compound; space group; case; theory; result
LaYAl2O6; R32; -; PBE; calculated band gap 4.59 eV
GaAlP2; P-4m2; -; MACE-MPA-0+D3(BJ) (machine-learned potential); compression modulus 93 GPa
MnFe2Ni2; I4mm; ε_[001] = +2%, uniaxial; SevenNet-l3i5 (machine-learned potential); "strain energy Es 2.161 meV/atom; uniaxial stress (+ tensile, − compressive) 3.579 GPa"
Mo2Re2S5Se3; Cm; under biaxial strain of +1.2% in the (100) plane; PBE+D3(BJ); "near-Fermi-level density of states (DOS, window half-width ≈ 0.4 eV) 0.459 states/eV per atom; strain energy Es 2.763 meV/atom; direction-averaged in-plane stress σip (positive for tension) 1.998 GPa"